Simulation summary

According to r2SCAN+rVV10, Ag2BiSbTe4 in I-4m2 has a formation energy from the elements of -0.10 eV/atom.

At the DFT (r2SCAN) level, Ca2MgCu6 in P-3m1 shows a formation energy from the elements of 0.00 eV/atom.

At the DFT (r2SCAN) level, Be3(PO4)2 in C2/c shows a formation energy from the elements of -2.71 eV/atom.

At the r2SCAN+rVV10 level, C7H8N4 in P2_12_12 shows a formation energy from the elements of 0.00 eV/atom.

According to DFT (r2SCAN), La2Pt4In3Si in P-4m2 has a formation energy from the elements of -0.88 eV/atom.

At the r2SCAN+rVV10 level, K2HgReCl8 in P2/m shows a formation energy from the elements of -1.36 eV/atom.

At the r2SCAN+rVV10 level, ordered Hg0.25Cd0.75Br2 in R-3m shows a formation energy from the elements of -0.92 eV/atom.

According to r2SCAN+U, Tl2ZnV3F12 in C2/m has a formation energy from the elements of -2.81 eV/atom.

At the DFT (r2SCAN) level, CuAuF5 in P-1 shows a formation energy from the elements of -1.47 eV/atom.

According to DFT (r2SCAN), α-terbium disilicate has a formation energy from the elements of -3.51 eV/atom.

According to r2SCAN+rVV10, CsTlAgBr3 in P2_1/m has a formation energy from the elements of -1.09 eV/atom.

At the DFT (r2SCAN) level, AgBS2 in P2_1 shows a formation energy from the elements of -0.30 eV/atom.